crystal & system & functional & remark & result \\
\hline
the aqueous cleavage of the Al-N bond of AlF2(H2O)-NHAl(OH)2(H2O) (a cluster model of AlN) by HF & 3 further explicit waters, etchant at 1 mol/L, a path on which the metal first binds the new group & ωB97M-V/SMD//B3LYP-D4 & this method missed its lab check; the change with temperature is unreliable; the metal has fewer neighbors than in many solids, so may react far more easily than its film; the metal may hold too few waters; ωB97M-V's barriers on metals are below measured ones; forms with a further bridge, which can be much lower, were left out & largest free energy barrier at 80 °C measured from the reactants or any preceding minimum 45.7 kJ mol⁻¹; log₁₀(k$_{TST}$/s⁻¹) per bond (80 °C, [etchant] = 1 M) 6.1 \\
aqueous oxidation of the Ge-H bond of GeH2(GeH3)-H (a cluster model of germanium) by peracetic acid with HF & 3 extra explicit H2O, preassociated etchant at 1 mol/L, concerted oxidation & ωB97M-V/SMD//B3LYP-D4 & this method missed its lab check; the change with temperature is unreliable; B3LYP-D4 and ωB97M-V disagree, so the saddle may be misplaced; probably too high, as this functional overestimates saddles with a long O-O bond; ωB97M-V's barriers for Ge and SiGe are far above those from measured etch rates & largest free energy barrier at 80 °C measured from the reactants or any preceding minimum 140.1 kJ mol⁻¹; decadic logarithm of the Eyring–Polanyi rate per bond in s⁻¹ at 80 °C with the pre-formed etchant complex at 1 mol dm⁻³ -7.9 \\
the aqueous cleavage of the Ti-N bond of Ti(OOH)(OH)2-NHTi(OH)3 (a cluster model of titanium nitride in peroxide) by H3PO4 & 3 further explicit waters, etchant at 1 mol/L, a path on which the metal first binds the new group & ωB97M-V/SMD//B3LYP-D4 & this method missed its lab check; the change with temperature is unreliable; the metal has fewer neighbors than in many solids, so may react far more easily than its film; the metal may hold too few waters; ωB97M-V's barriers on metals are below measured ones; forms with a further bridge, which can be much lower, were left out & largest free energy barrier at 80 °C measured from the reactants or any preceding minimum 31.1 kJ mol⁻¹; log₁₀(k$_{TST}$/s⁻¹) per bond (80 °C, [etchant] = 1 M) 8.3; largest free energy barrier at 160 °C measured from the reactants or any preceding minimum 31.1 kJ mol⁻¹; log₁₀(k$_{TST}$/s⁻¹) per bond (160 °C, [etchant] = 1 M) 9.2 \\
the aqueous cleavage of the Si-O bond of Si(OSi(OH)3)(OH)2-OSi(OH)3 (a cluster model of SiO2) by water (helped by H3PO4) & 3 further explicit waters, etchant at 1 mol/L, associative path & ωB97M-V/SMD//B3LYP-D4 & this method missed its lab check; the change with temperature is unreliable & largest free energy barrier at 80 °C measured from the reactants or any preceding minimum 93.5 kJ mol⁻¹; log₁₀(k$_{TST}$/s⁻¹) per bond (80 °C, [etchant] = 1 M) -1.0; largest free energy barrier at 160 °C measured from the reactants or any preceding minimum 114.9 kJ mol⁻¹; log₁₀(k$_{TST}$/s⁻¹) per bond (160 °C, [etchant] = 1 M) -0.9 \\
hydrolytic breaking of the Si-Si bond by aqueous acid (H$_3$O⁺) in silicon modeled as the cluster SiH(OH)$_2$-SiH$_3$ & 3 extra explicit H2O, [etchant] = 1 M, direct route, no adduct & ωB97M-V/SMD//B3LYP-D4 & this method missed its lab check; the change with temperature is unreliable; probably too high, as the hydronium must stay beside the bond & largest free energy barrier at 80 °C measured from the reactants or any preceding minimum 152.0 kJ mol⁻¹; log₁₀(k$_{TST}$/s⁻¹) per bond (80 °C, [etchant] = 1 M) -9.6; largest free energy barrier at 160 °C measured from the reactants or any preceding minimum 168.4 kJ mol⁻¹; log₁₀(k$_{TST}$/s⁻¹) per bond (160 °C, [etchant] = 1 M) -7.4 \\